Simulation summary

## HfN (hafnium nitride) (space group Fm-3m, cubic), Ru solute, chemical potentials bounded by the elemental phases or spontaneous vacancy formation, competing compounds not considered
r2SCAN results
remark: this method missed its lab check; this route is in doubt
equilibrium Ea for Hf-vacancy-assisted diffusion from the ground-state site, Hf-rich: 3.64 eV
N-rich equilibrium activation enthalpy of diffusion via V_Hf, with its most stable site as the zero of energy: 2.76 eV